DFT results

When SrPbTi2O6 (R3m) is calculated with DFT (r2SCAN), the calculated smallest direct band-gap energy Eg,dir is 2.82 eV.
When Ag₂MgCl₄ (Cmmm) is calculated with hybrid DFT (HSE06), the calculated smallest direct band-gap energy Eg,dir is 3.04 eV.